First-principles data

According to r²SCAN+rVV10, an orthorhombic Ba<sub>2</sub>ZnAs<sub>2</sub>(010)/cubic HoAuSn(100) junction has an ideal work of separation (W<sub>sep</sub>) of 1.25 J/m², a shortest interfacial contact distance of 2.86 Å and an interfacial dipole energy of -1.92 eV.
At the r²SCAN+rVV10 with HSE06 band edges level, a film of cubic HoMg(110) on orthorhombic RuAs<sub>2</sub>(010) (remark: this method failed a lab check: a barrier's change between two metals on one substrate; 4f levels left out) shows a Schottky barrier Φ<sub>n</sub> of 0.07 eV and a Schottky barrier Φ<sub>p</sub> of 0.93 eV.